First-principles data

Compound, Symmetry, Case, Functional, Remark, Result
ZrGa2, Cmmm, "r2SCAN structure, axes a < c < b", r²SCAN + Boltzmann transport with a constant mean free path, this method missed its lab check; a component's sign depends on the scattering that is assumed, "initial slope dρ_H/dB of the ordinary Hall resistivity for B ∥ a at 295 K (negative if electron-like) 1.73 ×10⁻¹⁰ m³/C; weak-field ordinary Hall coefficient at 295 K with the magnetic field along the b axis 6.80 ×10⁻¹⁰ m³/C; low-field ordinary RH (295 K, H ∥ c) 3.65 ×10⁻¹⁰ m³/C; orientation-averaged normal Hall coefficient at 295 K (low field, negative for n-type conduction) 4.06 ×10⁻¹⁰ m³/C"
bare Mo(110), -, "MoO2Cl2 adsorbed on a full inhibitor layer of chlorotrimethylsilane (bound by SiMe3Cl → SiC3H9* + Cl*; 2.0 per nm²), less one molecule per cell,, 1.54 nm² cell", transition-state theory on rev-vdW-DF2//r²SCAN+rVV10, not checked against measurements; with estimated vibrations, Arrhenius activation energy of molecular desorption at 400 °C 4.78 eV; log10 of the rate constant for non-dissociative desorption in s⁻¹ at 250 °C -27.9; log10 of the rate constant for non-dissociative desorption in s⁻¹ at 400 °C -17.6; log10 of the rate constant for non-dissociative desorption in s⁻¹ at 550 °C -11.1